DFT results

GGA-PBEsol run on cubic I₆MnRb₂ (111) (space group Fm3̄m, No. 225), film thickness 6.4 Å finished: net magnetic moment μ = 0.33 μB per atom
r²SCAN run on rhombohedral Co₂NiV (0001) (space group R3̄m, No. 166), film thickness 6.0 Å (remark: doubtful) finished: net magnetic moment μ = 0.33 μB per atom
GGA-PBEsol run on K2MoCl4Br2 (space group C2/m) finished: net magnetic moment μ = 0.22 μB per atom
GGA-PBEsol run on TiMn2Pt3 (space group Cmmm), (010) surface, 17.7 Å film (remark: not the ground state) finished: net magnetic moment μ = 1.19 μB per atom
r²SCAN run on NiPd2Tl (space group P4/mmm) finished: net magnetic moment μ = 0.18 μB per atom
DFT-LDA run on CaFeNiAs2 (space group I-4m2), (100) surface, 7.9 Å film (remark: not the ground state) finished: net magnetic moment μ = 0.28 μB per atom
SOGGA run on triclinic Co₂FePd₂ (space group P1̄, No. 2) finished: net magnetic moment μ = 1.37 μB per atom
GGA-PBEsol run on FeNb2Te3S3 (space group Cm) finished: net magnetic moment μ = 0.26 μB per atom
sX-LDA run on MnSbS2Cl (space group Pnma), (010) surface, 5.7 Å film (remark: not the ground state) finished: net magnetic moment μ = 1.00 μB per atom
r2SCAN+D3(BJ) run on rhombohedral La₂O₆VZn (112̄0) (space group R3̄, No. 148), film thickness 11.1 Å finished: net magnetic moment μ = 0.10 μB per atom
GGA-PBEsol run on monoclinic potassium manganese fluoride (space group P2₁/m, No. 11) (remark: not the ground state) finished: net magnetic moment μ = 1.00 μB per atom
HSE run on Fe5Co2Rh (space group I4/mmm) finished: net magnetic moment μ = 2.41 μB per atom
r²SCAN run on VCo3 (space group Pm-3m), (111) surface, 6.0 Å film (remark: doubtful) finished: net magnetic moment μ = 0.60 μB per atom
GGA-PBEsol run on rhombohedral Ni₄Pt₃ (112̄0) (space group R3m, No. 160), film thickness 6.6 Å finished: net magnetic moment μ = 0.57 μB per atom
r²SCAN run on tetragonal AlCoY₂ (space group P4/mmm, No. 123) finished: net magnetic moment μ = 0.21 μB per atom
r²SCAN run on triclinic Co₄Ni₂Pd₅Pt (space group P1, No. 1) finished: net magnetic moment μ = 0.96 μB per atom